crystal & system & method & remark & result \\
\hline
reaction Ru(Me-amd)(CO)2* → Ru(Me-amd)(CO)* + CO* on Ru(10-11) & Me-amd: N,N'-dimethylacetamidinate & harmonic transition-state theory on RPBE//rev-vdW-DF2 & - & log10 of the forward rate constant in s⁻¹ (200 °C) 11.3; log10 of the forward rate constant in s⁻¹ (300 °C) 11.7; log10 of the forward rate constant in s⁻¹ (400 °C) 11.9 \\
Rh(CO)(ads) → Rh(ads) + CO(ads) on Rh(111) & - & harmonic transition-state theory on RPBE//rev-vdW-DF2 & - & log10 of the forward rate constant in s⁻¹ (200 °C) 8.5; log10 of the forward rate constant in s⁻¹ (300 °C) 9.3; log10 of the forward rate constant in s⁻¹ (400 °C) 9.8; log10 of the backward rate constant in s⁻¹ (300 °C, per site at unit coverages) 11.4 \\
reaction Al(acac)(CH3)2* → Al(CH3)2* + acac* on Mo(111) & acac: acetylacetonate & harmonic transition-state theory on rev-vdW-DF2 & this method missed its lab check on barriers; the barrier may be far too high, as the path may not begin at the reactant's lowest pose & log10 of the forward rate constant in s⁻¹ (200 °C) 8.4; log10 of the forward rate constant in s⁻¹ (300 °C) 9.2; log10 of the forward rate constant in s⁻¹ (400 °C) 9.8; log10 of the backward rate constant in s⁻¹ (300 °C, per site at unit coverages) 5.2; log10 of the reaction probability per collision from the gas (300 °C) 0.0 \\
reaction Mo(N(CH3)2)2(NH)* → Mo(N(CH3)2)2N* + H* on Mo/N-terminated β-Mo2N(001) & - & harmonic transition-state theory on RPBE//rev-vdW-DF2 & - & log10 of the forward rate constant in s⁻¹ (200 °C) 9.0; log10 of the forward rate constant in s⁻¹ (300 °C) 9.8; log10 of the forward rate constant in s⁻¹ (400 °C) 10.4; log10 of the backward rate constant in s⁻¹ (300 °C, per site at unit coverages) 3.3 \\
the reaction TaI4* → TaI3* + I* on Si-terminated TaSi2(10-12) & - & harmonic transition-state theory on optB88-vdW//rev-vdW-DF2 & the same calculation in rev-vdW-DF2 missed its lab check on barriers & log10 of the forward rate constant in s⁻¹ (200 °C) 12.2; log10 of the forward rate constant in s⁻¹ (300 °C) 12.2; log10 of the forward rate constant in s⁻¹ (400 °C) 12.2 \\
CH$_{3}$CH$_{2}$CH$_{2}$_ads → CH$_{3}$CH$_{2}$CH_ads + H_ads on aluminum-terminated Al$_{3}$Ta(110) & - & harmonic transition-state theory on r2SCAN+rVV10//rev-vdW-DF2 & the same calculation in rev-vdW-DF2 missed its lab check on barriers & log10 of the forward rate constant in s⁻¹ (200 °C) -2.0; log10 of the forward rate constant in s⁻¹ (300 °C) 0.6; log10 of the forward rate constant in s⁻¹ (400 °C) 2.4; log10 of the backward rate constant in s⁻¹ (300 °C, per site at unit coverages) 5.4 \\
the reaction SiFI2* → SiFI* + I* on Si-terminated Mo3Si(110) & - & harmonic transition-state theory on rev-vdW-DF2 & this method missed its lab check on barriers & log10 of the forward rate constant in s⁻¹ (200 °C) 10.4; log10 of the forward rate constant in s⁻¹ (300 °C) 10.8; log10 of the forward rate constant in s⁻¹ (400 °C) 11.1; log10 of the backward rate constant in s⁻¹ (300 °C, per site at unit coverages) 11.8 \\
the reaction CH3C(CH2)OH* → CH3C(CH)OH* + H* on Si-terminated MnP-type RhSi(011) (axes b < a < c) & - & harmonic transition-state theory on RPBE//rev-vdW-DF2 & - & log10 of the forward rate constant in s⁻¹ (200 °C) 8.1; log10 of the forward rate constant in s⁻¹ (300 °C) 9.0; log10 of the forward rate constant in s⁻¹ (400 °C) 9.6; log10 of the backward rate constant in s⁻¹ (300 °C, per site at unit coverages) 6.6; log10 of the reaction probability per collision from the gas (300 °C) -6.1 \\
splitting of an adsorbed C$_{2}$H$_{6}$ molecule into 2 CH$_{3}$ adspecies on Ir(211) & - & harmonic transition-state theory on optB88-vdW//rev-vdW-DF2 & the same calculation in rev-vdW-DF2 missed its lab check on barriers & log10 of the forward rate constant in s⁻¹ (200 °C) -2.6; log10 of the forward rate constant in s⁻¹ (300 °C) 0.0; log10 of the forward rate constant in s⁻¹ (400 °C) 1.8; log10 of the backward rate constant in s⁻¹ (300 °C, per site at unit coverages) -6.2; log10 of the reaction probability per collision from the gas (300 °C) -11.2 \\
loss of one H atom from adsorbed SiH$_{3}$ to the Ni/Si-terminated NiSi(111) surface, leaving SiH$_{2}$* and H* & - & harmonic transition-state theory on rev-vdW-DF2 & this method missed its lab check on barriers & log10 of the forward rate constant in s⁻¹ (200 °C) 8.4; log10 of the forward rate constant in s⁻¹ (300 °C) 9.1; log10 of the forward rate constant in s⁻¹ (400 °C) 9.5; log10 of the backward rate constant in s⁻¹ (300 °C, per site at unit coverages) 6.1 \\
H loss from CH$_{3}$NCH$_{2}$* to give CH$_{3}$NCH* and H* on Si-terminated C49-TiSi$_{2}$(021) (a axis shortest, b axis longest) & - & harmonic transition-state theory on r2SCAN+rVV10//rev-vdW-DF2 & the same calculation in rev-vdW-DF2 missed its lab check on barriers & log10 of the forward rate constant in s⁻¹ (200 °C) 7.5; log10 of the forward rate constant in s⁻¹ (300 °C) 8.5; log10 of the forward rate constant in s⁻¹ (400 °C) 9.2; log10 of the backward rate constant in s⁻¹ (300 °C, per site at unit coverages) 5.7; log10 of the reaction probability per collision from the gas (300 °C) 0.0 \\
scission of SiI$_{3}$* into SiI$_{2}$* and I* on the (100) face of the δ phase of Ni$_{2}$Si terminated by Ni (axes b < a < c) & - & harmonic transition-state theory on RPBE//rev-vdW-DF2 & no saddle was found on the path & log10 of the forward rate constant in s⁻¹ (200 °C) 13.0; log10 of the forward rate constant in s⁻¹ (300 °C) 13.1; log10 of the forward rate constant in s⁻¹ (400 °C) 13.1 \\
reaction Cu(cod)* → Cu(cyclo[CH2CH2CHCHCH2CHCHCH])* + H* on Cu(111) & cod: 1,5-cyclooctadiene & harmonic transition-state theory on rev-vdW-DF2 & this method missed its lab check on barriers; the barrier may be too low, as DFT didn't follow the whole path & log10 of the forward rate constant in s⁻¹ (200 °C) 0.2; log10 of the forward rate constant in s⁻¹ (300 °C) 2.5; log10 of the forward rate constant in s⁻¹ (400 °C) 4.0; log10 of the backward rate constant in s⁻¹ (300 °C, per site at unit coverages) 8.7 \\
AlH(CH$_{3}$)$_{2}$(a) → AlH(CH$_{3}$)(a) + CH$_{3}$(a), IrAl(110), Al/Ir termination & - & harmonic transition-state theory on r2SCAN+rVV10//rev-vdW-DF2 & the same calculation in rev-vdW-DF2 missed its lab check on barriers; a bond is so stretched that an adsorbate may be little more than its pieces; it probably has a faster way to split & log10 of the forward rate constant in s⁻¹ (200 °C) 8.9; log10 of the forward rate constant in s⁻¹ (300 °C) 9.4; log10 of the forward rate constant in s⁻¹ (400 °C) 9.7; log10 of the backward rate constant in s⁻¹ (300 °C, per site at unit coverages) 5.5 \\
step in which adsorbed AlH(CH$_{3}$)$_{2}$ and adsorbed ScBr$_{3}$ react to give adsorbed AlH(CH$_{3}$)$_{2}$Br and adsorbed ScBr$_{2}$ on Al/Sc-terminated Al$_{3}$Sc(111) & - & harmonic transition-state theory on r2SCAN+rVV10//rev-vdW-DF2 & the same calculation in rev-vdW-DF2 missed its lab check on barriers; the saddle is only one stage's, and another may be higher; DFT didn't follow the whole path & log10 of the forward rate constant in s⁻¹ (200 °C, per site at unit coverages) 3.2; log10 of the forward rate constant in s⁻¹ (300 °C, per site at unit coverages) 4.9; log10 of the forward rate constant in s⁻¹ (400 °C, per site at unit coverages) 6.0; log10 of the backward rate constant in s⁻¹ (300 °C, per site at unit coverages) 13.0 \\
surface reaction cyclo[CH(SiCl$_{3}$)CHCHCHCH](ads) → Cp(ads) + SiCl$_{3}$(ads) on Si-terminated TiSi(210) (b < c < a setting) & - & harmonic transition-state theory on RPBE//rev-vdW-DF2 & the reactant is unbound in this method, so this means little & log10 of the forward rate constant in s⁻¹ (200 °C) 0.2; log10 of the forward rate constant in s⁻¹ (300 °C) 2.2; log10 of the forward rate constant in s⁻¹ (400 °C) 3.7 \\